Within r2SCAN+rVV10 on rev-vdW-DF2 geometries, an ordered monolayer of the carboxylic acid C7HF5O2 (R-COOH → RCOO* + ½ H2, R = pentafluorophenyl) on clean Cu(111) (3.64 molecules per nm², 2 per cell) (remark: not checked against measurements) is found to have a ΔE_rxn per molecule (vs uncoated surface + gas, negative if favourable) of -1.36 eV and a bare-surface work function Φ0 of 4.93 eV.